Calculated properties

r²SCAN+rVV10 predicts that a shorted capacitor of wurtzite Zn0.67Mg0.33O (0001) between V-ended VN(111) electrodes (8 cation planes thick, ordered alloy with zigzag chains of the rarer cation, rock-salt VN strained to fit the film, single domain, planes counted from the interface that the polarization points away from) (remark: not checked against measurements; an electrode reconstructed; an interface reacted) has an out-of-plane polar cation–anion displacement δ<sub>z</sub> in cation plane 7 of 0.71 Å and an out-of-plane polar cation–anion displacement δ<sub>z</sub> in cation plane 8 of -1.49 Å.
r²SCAN+rVV10 gives a shorted capacitor of tetragonal (P4mm) PbZr0.5Ti0.5O3 (001) between Ni(001) electrodes (16 cation planes thick, ending in (Zr,Ti)O2 below and PbO above, ordered alloy, fcc Ni strained to fit the film, single domain, polarized away from the top interface, planes counted from the interface that the polarization points away from) (remark: not checked against measurements; an interface reacted) an out-of-plane polar cation–anion displacement δ<sub>z</sub> in cation plane 7 of 0.41 Å, an out-of-plane polar cation–anion displacement δ<sub>z</sub> in cation plane 8 of 0.31 Å, an out-of-plane polar cation–anion displacement δ<sub>z</sub> in cation plane 9 of 0.41 Å, an out-of-plane polar cation–anion displacement δ<sub>z</sub> in cation plane 10 of 0.31 Å, an out-of-plane polar cation–anion displacement δ<sub>z</sub> in cation plane 11 of 0.41 Å and an out-of-plane polar cation–anion displacement δ<sub>z</sub> in cation plane 12 of 0.31 Å.